First-principles data

- MeCp adlayer on the Rh(111) surface, 1.57 nm² cell: rev-vdW-DF2 work function Φ at 0.6 nm⁻² 4.72 eV, average QTAIM (Bader) charge per adsorbate at 0.6 nm⁻² -0.10 e, work function Φ at 1.3 nm⁻² 4.22 eV, average QTAIM (Bader) charge per adsorbate at 1.3 nm⁻² -0.16 e, work function Φ at 1.9 nm⁻² 3.85 eV, average QTAIM (Bader) charge per adsorbate at 1.9 nm⁻² -0.21 e
- c-silicon, interstitial N (Nᵢ), charge -1, C2 symmetry, atom: the defect's N, with 2 Si as neighbours: r²SCAN Si-N-Si angle 141 °
- bixbyite indium sesquioxide (Ia-3), interstitial N (Nᵢ), charge +3, C2 symmetry: RPBE at r2SCAN's lattice mean N–O distance (defect N to 2 O neighbours) 1.282 Å
- corundum (aluminium oxide), vacancy–Si defect pair (V_{Al}–Si_{Al}), charge -1, spin 1/2, about C1 symmetry, nucleus: Al with 6 O at 1.83 to 1.97 Å, 1.87 Å from the atom with the most spin: PBEsol on HSE06 geometries (remark: the isotropic part lacks core polarization) ²⁷Al isotropic hyperfine coupling constant -18.6 MHz, ²⁷Al anisotropic hyperfine constant b (A∥ = a + 2b) 0.90 MHz
- thermal ALD of RhAl on Al/Rh-terminated RhAl(110) from RhF6, then AlCl3, then H2, doses: 10 Pa for 2 s then 100 Pa for 10 s then 100 Pa for 10 s, with 5 s purges: a mean-field microkinetic model on RPBE//rev-vdW-DF2 (worse than guessing on published processes) (remark: this model missed its lab check; saturation is unsure, as dense layers rebuild the surface; no growth of RhAl, with solid AlF3 favoured; that may be false, as this functional puts deposition too far uphill) net Al loading per cycle at T = 100 °C 0.00 atoms/nm², net Rh loading per cycle at T = 100 °C 0.00 atoms/nm²
- loss of one H atom from adsorbed CH₃C(O)O to the Ru(0001) surface, leaving CH₂C(O)O* and H*: rev-vdW-DF2 (remark: this method missed its lab check) activation energy from the adsorbed reactant 0.82 eV
- zinc blende silicon carbide, interstitial Ta (Taᵢ), charge +3, no free-carrier scattering: PBEsol (partly with r2SCAN force constants) + T-matrix and Boltzmann transport (remark: the same calculation in r2SCAN missed its lab check on dopants that give free carriers; the defect's scattering is probably a little low; may not be converged in the phonon mesh; from a small supercell, whose images affect the defect strongly; rough, as a distortion around the defect is nearly unstable) concentration of defects at which the phonon thermal conductivity at 300 K falls by 10% 9.8e+17 cm^-3, concentration of defects at which the phonon thermal conductivity at 300 K falls by 50% 1.7e+19 cm^-3
- aqueous-phase reaction of HF with the cyclic silicon nitride cluster Si(OH)₂NH(SiH₂NH) that breaks the Si–N bond of Si(OH)₂-NH, 3 further explicit waters, etchant at 1 mol/L, direct path with no adduct: ωB97M-V/C-PCM//B3LYP-D4 (remark: this method missed its lab check) complexation free energy at 25 °C (reactant complex minus separated reactants) 10.0 kJ mol⁻¹, activation free energy with respect to the isolated reactants at 25 °C (Si–F formation with Si–N scission) 26.3 kJ mol⁻¹, G(product complex) − G(separated reactants) at 25 °C -109.3 kJ mol⁻¹
- missing O atom with H added, near the boundary of amorphous SiO₂ on amorphous InGaZnO₄, 2.2 Å into the amorphous InGaZnO4 from interface 2: HSE06 (remark: one site in one model; the defect moves or rebonds away from this site; an unsure charge correction; a lower structure may be missing; the passivant doesn't stay bonded at the defect; includes a wider rearrangement of the stack; not checked against measurements) hydrogen binding energy (positive when bound, relative to the free atom) for E_F at the top of the valence band of amorphous InGaZnO₄ 5.88 eV, binding energy of H relative to a free H atom (positive if bound), Fermi level at midgap of amorphous InGaZnO₄ 4.57 eV, binding energy of H relative to a free H atom (positive if bound), Fermi level at the CBM of amorphous InGaZnO₄ 3.26 eV
- a-InGaZnO₄ (low density, 5.53 g/cc), O atom (neighbours Ga at 1.78 Å (which has 4 O), In at 1.98 Å (4 O); 3.89 Å from the defect) at an O vacancy (charge +2; the missing O was bonded to 3 In and 1 Zn; nearest metals In at 2.2 Å, In at 2.4 Å, In at 2.8 Å, In at 3.3 Å and Zn at 3.5 Å): r2SCAN ΔSCF (remark: not checked against measurements; a learned potential made the glass; includes a lasting rearrangement of the glass; without the cell's charged background, about 0.2 eV higher per unit of positive charge) O 1s binding energy relative to the average for oxygen in the defect-free film -0.76 eV
- fluorinated monoclinic ZrO2(-111), with 18.0 F per nm², etch step *ZrF4 + HF(g) → *ZrF4-F + H (on 1 O) (HF splitting its H-F bond), at a site with one Zr that starts bonded to O at 1.97, O at 1.99, O at 2.24, F at 2.02, F at 2.07, F at 2.16 and F at 2.36 Å, 1.33 nm² cell: HSE06-D3(BJ)//r2SCAN+rVV10 (remark: not checked against measurements; the surface is metastable, as it has a lower form) activation barrier relative to the adsorbed reactants 1.22 eV, TS energy relative to isolated reactants 0.55 eV
- gaseous SnH3(vinyl), name: trihydrido(vinyl)tin: PBE0-D3(BJ)//ωB97X-D3(BJ) (remark: not checked against measurements) vertical IP 9.93 eV, adiabatic ionization energy (AIE) including structural rearrangement of the cation 7.61 eV
- anatase cell of 8 TiO₂ units with 2 Al and 2 Sb occupying Ti positions, lowest arrangement found, stress-free, space group C2/m, the ideal anatase cell's axes a ≤ b, single domain at 0 K and fixed strain: GGA-PBEsol (remark: the same calculation in r2SCAN+rVV10 missed its lab check) effective dielectric constant along the b axis over a ±1 MV/cm field range 33.1, b-axis polarisation at 1 MV/cm relative to zero field 2.84 μC/cm2, charged energy density for a b-axis field of 1 MV/cm 1.40 J/cm³
- gaseous Al(CH3CH(CH2)CH3)2(acac), 10 Pa in 100 Pa of N2, acac: acetylacetonate: unimolecular rate theory on ωB97M-V//PBE0-D3(BJ) (remark: this method missed its lab check on main-group rates) log10 of the total rate of unimolecular breakdown in one step, in s⁻¹, at 100 °C -15.3, log10 of the total rate of unimolecular breakdown in one step, in s⁻¹, at 200 °C -9.2, log10 of the total rate of unimolecular breakdown in one step, in s⁻¹, at 300 °C -5.2, log10 of the total rate of unimolecular breakdown in one step, in s⁻¹, at 400 °C -2.3, decomposition temperature at a total one-step unimolecular rate of 0.01 s⁻¹ 410 °C
- amorphous InGaZnO_x (In/Ga/Zn molar ratio 1/3/2), Ga atom (bonded to 4 O; 2.82 Å from the defect) at interstitial H (charge -1; as a hydroxyl; nearest metals Zn at 2.5 Å, In at 2.7 Å, Ga at 2.8 Å, In at 2.8 Å and In at 3.0 Å): r²SCAN (remark: not checked against measurements; a learned potential made the glass; metals trap two of the electrons, and in HSE06 such forms are almost never as stable as charge +1; includes a lasting rearrangement of the glass; without the cell's charged background, about 0.2 eV higher per unit of positive charge; with the core hole its sign may differ) initial-state Ga 1s binding energy relative to the average for gallium in the defect-free film -0.17 eV, initial-state gallium 1s core-electron binding energy minus that of the same atom without the defect 0.04 eV
- formation of [Cd(OH)(H₂O)₅]⁺(aq) from [Cd(H₂O)₇]²⁺(aq) with release of H⁺ and H₂O into solution: ωB97M-V/SMD//B3LYP-D4 with 12 explicit outer waters (remark: this method missed its lab check; the method's mean absolute error on like measurements is 1.6 log units) pKa (25 °C) 8.2, standard-state reaction Gibbs free energy (25 °C) 46.8 kJ mol⁻¹
- extra Zn atom in porous organosilicate dielectric (SiCOH) with 2 CH3 : 3 Si, charge +1, Fermi level at mid-gap, mean over cells' lowest sites: PBEsol on r2SCAN geometries (remark: not checked against measurements; the glass is a bond-switching model) heat of solution relative to bulk Zn 2.63 eV, solution energy with a gas-phase Zn atom as reference 1.05 eV
- amorphous ternary oxide containing indium and zinc in a mole ratio of 5 to 1, O atom (bonded to 2 In and 2 Zn at 1.94 to 2.19 Å), defect-free, quenched sample 1: HSE06 on r2SCAN geometries (remark: such values missed their lab check; a learned potential made the glass) electric quadrupole coupling constant C_Q of the O-17 nucleus -1.56 MHz
- periclase (magnesia), interstitial N (Nᵢ): HSE06 (remark: a lower state may be missing; this method missed its lab check on levels) spectral width of the emission at T = 300 K (h⁺ capture, initial q = -1) 0.93 eV
- aqueous cleavage of the Si-O bond of Si(OH)3-OPO(OH)2 (a cluster model of phosphosilicate glass) by F⁻, 3 further explicit waters, etchant at 1 mol/L, associative path: DLPNO-CCSD(T)/CBS//B3LYP-D4 plus ωB97M-V/SMD solvation (remark: this method missed its lab check; the change with temperature is unreliable) log₁₀(k_TST/s⁻¹) per bond (80 °C, [etchant] = 1 M) 8.0
- SiO2 on Si(001) (model 2), added Cl atom (bonded to 2 Si at 2.25 to 2.26 Å with an angle of 105°; 0.2 Å into the Si from the interface) at a regular Si-Si bond with added Cl (charge +1; 1.5 Å into the Si from the interface) in a stack: PBEsol ΔSCF on HSE06 geometries (remark: atoms' shifts narrowly missed their lab check; one small model of the interface; the named bond stays whole, and another breaks) binding energy of the chlorine 2p3/2 core level with respect to the top of the silicon valence band, calibrated on one measured line 200.38 eV
- Al(CH3CH(CH2)CH3)3 adsorbed on Al/Co-terminated CoAl(110) precovered with 3.8 CO per nm², 1.6 nm² cell: rev-vdW-DF2 (remark: an adsorbed state may be short-lived; it may split as it lands) d_min(Al–Co), adsorbate Al to surface Co 2.59 Å, shortest adsorbate-surface Al-Al bond length 2.80 Å, d_min(C–Co), adsorbate C to surface Co 2.35 Å, d_min(H–Co), adsorbate H to surface Co 1.73 Å, largest Al-C bond length inside the adsorbate 2.08 Å, max. C-C bond length (adsorbate) 1.55 Å
- the gas-phase dissociative electron attachment e⁻ + AlCl2(OMe) → AlCl2⁻ + OCH3: ωB97M-V//ωB97X-D3(BJ) (remark: not checked against measurements) thermochemical reaction threshold ΔE(0 K) 2.41 eV
- bare Mo(110), surface Mo atom (bonded to 10 Mo, and to N of the adsorbate; 0.1 Å above the adsorbate-free surface's top heavy atom; one of 4 alike) beside the adsorbed product of the step Ti(NMe2)4 → Ti(NMe2)3* + NMe2*, coverage 0.89 per nm²: r2SCAN+rVV10 (remark: the product may have lower forms) smallest bonded Mo–Mo distance 2.73 Å, d_max(Mo–Mo) 3.19 Å, length of the Mo-N bond to the adsorbed species 2.23 Å
- initially bare NiAl(110), after adsorbing 4.3 I per nm², reaction I(g) → I(surface), 0.92 nm² cell: rev-vdW-DF2//r2SCAN+rVV10 (remark: r2SCAN+rVV10 missed its lab check) mean reaction energy between zero coverage and this coverage -2.73 eV
- bare α-quartz SiO2(0001), closed by siloxane bridges: HSE06+D3(BJ)//r2SCAN+rVV10 (remark: a thin slab's edges, which may be those of its other face) valence band maximum relative to the vacuum level -9.68 eV, conduction band minimum relative to the vacuum level -1.99 eV
- gaseous CCl3O, name: trichloromethoxy radical: ωB97M-V//ωB97X-D3(BJ) adiabatic electron affinity (AEA) 4.77 eV
- P21/c-phase HfO₂ with an uncompensated oxygen-vacancy concentration of 6.25% of oxygen sites, stress-free, Hf32O60 cell: GGA-PBEsol (remark: not checked against measurements) min(a_pc, b_pc, c_pc) 5.082 Å, pseudocubic lattice parameter b_pc, with a_pc ≤ b_pc ≤ c_pc 5.182 Å, longest pseudocubic axis 5.230 Å
- gas-phase silyl group transfer between MoOCl₄ and Si₂Cl₆ producing MoO(SiCl₃)Cl₃ and SiCl₄: PW6B95-D3(BJ)//ωB97X-D3(BJ) (remark: not checked against measurements) ΔH‡ (298 K, singlet path, vs. separated reactants) 162.8 kJ mol⁻¹
- boron nitride (F-43m), substitutional Ta impurity at the B site (Ta_{B}), charge +2: r²SCAN onsite force constant Φ_ii of the tantalum atom along any direction 53.1 eV/Å²
- HfO₂ in the tetragonal P42/nmc phase with 3.12% scandium and 3.12% tantalum substitution on the cation sublattice, stress-free, one quasi-random Hf30ScTaO64 cell: r2SCAN+rVV10 cell volume normalized per cation site 32.95 Å3
- HfZrO4 (Cmmm), Fe on Zr's site: DD-RSH-CAM (remark: this charge state isn't settled) shortest Fe–O separation, defect charge -4 2.12 Å, displacement of Fe from the lattice site in charge state -4 0.00 Å